Q: What does TM give for a neutral Nb-on-Ti antisite defect (site 2 of 3) in Ti5NbC6 (#10) (24-atom supercell, referenced to the pure elements) (remark: doubtful: it includes the strain energy of another functional's geometry)?
A: The ΔE_f is 0.41 eV.

Task: estimate the HSE06 result for a neutral O vacancy defect in AlZr6O (#148) (32-atom supercell, referenced to the pure elements) (remark: doubtful: it includes the strain energy of another functional's geometry).
Answer: ΔE_f 5.78 eV

Q: What does PBEsol give for a neutral Ba vacancy defect (site 2 of 2) in Bi2ScBa3O9 (#164) (30-atom supercell, referenced to the pure elements)?
A: The ΔE_f is 7.28 eV.

Task: estimate the revTPSS result for neutral interstitial Ne in Hf3N (#182) (in the hafnium-rich limit, using a cell of 24 atoms) (remark: doubtful: it includes the strain energy of another functional's geometry).
Answer: ΔE_f 4.81 eV

Task: estimate the r²SCAN result for a neutral Sn vacancy in CsSnSb (C2/m) (36-atom cell, from the pure elements).
Answer: ΔE_f 0.83 eV

Task: estimate the vdW-DF3-opt1 result for a neutral Sc-on-Mo antisite defect in MoScB2 (#38) (28-atom supercell, referenced to the pure elements) (remark: doubtful: it includes the strain energy of another functional's geometry).
Answer: ΔE_f 0.45 eV

Task: estimate the r2SCAN+rVV10 result for a neutral W vacancy defect in Co9WTa2 (#123) (48-atom supercell, referenced to the pure elements) (remark: doubtful: it includes the strain energy of another functional's geometry).
Answer: ΔE_f 3.67 eV

Task: estimate the r²SCAN result for a neutral Y vacancy defect in AlPd6Y (#123) (32-atom supercell, referenced to the pure elements).
Answer: ΔE_f 5.29 eV

Task: estimate the r2SCAN+rVV10 result for a neutral Ge vacancy defect (next to 2 Co and 2 Ru) in RuCo3La2Ge4 (#115) (30-atom supercell, referenced to the pure elements) (remark: doubtful: it includes the strain energy of another functional's geometry).
Answer: ΔE_f 3.31 eV

Q: What does PBEsol give for a neutral P vacancy defect (next to 1 P and 4 Re) in Re3P4 (#2) (in the rhenium-rich limit, using a cell of 35 atoms)?
A: The ΔE_f is 2.82 eV.

Task: estimate the r²SCAN result for a neutral O vacancy (4-fold site) in Sc6BiO12 (R-3) (38-atom cell, from the pure elements) (remark: doubtful: it includes the strain energy of another functional's geometry).
Answer: ΔE_f -0.58 eV

Q: What does PBEsol give for a neutral B vacancy defect in AlB2-type UB2 (in the uranium-rich limit, using a cell of 36 atoms)?
A: The ΔE_f is 2.68 eV.